Crystal	Case	Theory	Remark	Result
Q³ α-cristobalite SiO2(101) surface (4.9 SiOH nm⁻²)	band of the skeletal bend at N bonded to two C and Hf (mixed with the torsion of CH3 bonded to N; Hf-N stretch of N bonded to two C and Hf; one mode per cell) at the reacting site after the step O-Hf(C5H5)(NMe2)2* → O-HfH(C5H5)(NMe2)* + MeN=CH2 (earlier: HfCp(NMe2)3 binds at O-H and loses NMe2 as HNMe2), lateral cell size 1.6 nm²	r2SCAN+rVV10	such values missed their lab check in r2SCAN+rVV10; the product may have lower forms	harmonic wavenumber 333 cm⁻¹; harmonic band position after H → D exchange 289 cm⁻¹
hydroxyl-covered (0001) face of alpha-Al2O3 with 15.3 bridged OH groups/nm²	band of the bend of OH bonded to two Al (the 2nd highest in wavenumber of 3 such; 2 modes per cell) at the reacting site before the step O-H* + SiCl4 → O-SiCl3* + HCl, lateral cell size 1.4 nm²	rev-vdW-DF2	such values missed their lab check in r2SCAN+rVV10; less sure, as it couples to atoms that were held	ω_harm (intensity-weighted mean) 791 cm⁻¹